Calculated properties

Hf3In (P63/mmc) was studied in HSE06 (remark: doubtful: it includes the strain energy of another functional's geometry), where its E_form equals -0.1 eV/atom.
Mg4BC (P3m1) was studied in PBEsol, where its E_form equals 0.1 eV/atom.
Within r2SCAN, Ga7P2As3Sb2 (R3m) is found to have an E_form of -0.4 eV/atom.
Within HSE06, Ba3Mg5ZnSb6 (P31m) (remark: doubtful: it includes the strain energy of another functional's geometry) is found to have an E_form of -0.9 eV/atom.
Ag5In2Sn (Pmmm) was studied in PET-OMAD-S (machine-learned potential), where its E_form equals 0.0 eV/atom.
ordered In0.5Ga0.5P (Cm) was studied in PBEsol, where its E_form equals -0.3 eV/atom.
Within PBEsol, RbInSeS (P2/m) is found to have an E_form of -0.9 eV/atom.
Pd3Se (I-4) was studied in PET-OMAD-S (machine-learned potential), where its E_form equals -0.2 eV/atom.